DFT results

Task: estimate the rev-vdW-DF2 result for the reaction Ir(MeCp)(chd)* + O* → Ir(cyclo[C(CH2)CHCHCHCH])(chd)* + OH* on Ir(111) precovered with 7.4 O per nm² (1.61 nm² cell, chd: 1,3-cyclohexadiene).
Answer: C–H distance in the transition state, breaking bond 1.39 Å, r(H···O) of the newly forming bond in the transition structure 1.21 Å, ν_imag of the transition state (magnitude, slab frozen) 1270 cm⁻¹, Q_ads^TS (Bader, net) 0.03 e and change in forward activation energy on including zero-point energy -0.14 eV

Task: estimate the r2SCAN with HSE06 band edges + a hydrogenic model with r2SCAN's band mass result for a La dopant on a Cd site in cubic cadmium sulphide [F4̄3m] (remark: less sure for a partly filled d or f shell; this method missed its lab check).
Answer: E(0/1+) - E_VBM 2.08 eV and E_CBM - E(0/1+) 0.03 eV